First-principles data

We ran DFT (PBEsol) on Se substituting for O in beta-PbO2 (P42/mnm) (1 in 16) and found that its substitution energy is 2.49 eV.
When Br_{S} (site 1 of 3) in AgCu2PS4 (Pmn21) (substituted fraction x = 1/16) is calculated with DFT (PBEsol), the substitution energy is 0.87 eV.
When vanadium on the silver site in L12 Ag3In (substituted fraction x = 1/24) is calculated with MACE-MPA-0 (machine-learned potential), the substitution energy is 1.17 eV.
When Sn_{Pt} in Ca2PtNiN (P4/mmm) (substituted fraction x = 1/6) is calculated with r²SCAN+SOC, the substitution energy is 0.91 eV.
We ran SevenNet-0 (machine-learned potential) on N_{O} in LaSnO (P4/nmm) (substituted fraction x = 1/8) and found that its substitution energy is 3.51 eV.
We ran DFT (r2SCAN) on Au substituting for Mg (4-fold site) in Mg6YAg4 (P-6m2) (1 in 18) and found that its substitution energy is -0.57 eV.
We ran vdW-DF3-opt1 on As_{N} in anti-NiAs-type niobium(III) nitride (substituted fraction x = 1/18) and found that its substitution energy is 5.90 eV.
We ran MACE-MPA-0 (machine-learned potential) on I_{Te} in Mg2Cd2S3Te (R3m) (substituted fraction x = 1/4) and found that its substitution energy is -0.09 eV.
When Sn_{Ti} in Ti2InN (P63/mmc) (substituted fraction x = 1/16) is calculated with DFT (PBEsol), the substitution energy is 4.34 eV.
When Cl_{O} (site 2 of 3) in NaLi2AsO4 (Pmn21) (substituted fraction x = 1/16) is calculated with DFT (r2SCAN), the substitution energy is 2.96 eV.
We ran DFT (PBEsol) on Ge substituting for Bi in Ti6ZnBi (Pm-3) (1 in 4) and found that its substitution energy is -1.45 eV.
When Cd_{Zn} (site 1 of 3) in YbZn11 (I41/amd) (substituted fraction x = 1/22) is calculated with DFT (PBEsol), the substitution energy is 0.09 eV.
We ran OFR2 on In substituting for Sn (next to 3 Pd and 3 Rh) in La2Rh3PdSn2 (P3m1) (1 in 8) (remark: doubtful: it includes the strain energy of another functional's geometry) and found that its substitution energy is 0.34 eV.
We ran TM on Bi_{Zr} in HfZr2NbN4 (P4/mmm) (substituted fraction x = 1/8) (remark: doubtful: it includes the strain energy of another functional's geometry) and found that its substitution energy is 7.58 eV.
We ran hybrid DFT (HSE06) on Ga_{Si} in BaAg2SiSTe3 (Cm) (substituted fraction x = 1/4) and found that its substitution energy is 0.17 eV.
When Sb_{Te} (next to 4 Hg) in ordered Cd0.2Hg0.8Te (I-4) (substituted fraction x = 1/15) is calculated with hybrid DFT (HSE06), the substitution energy is 1.26 eV.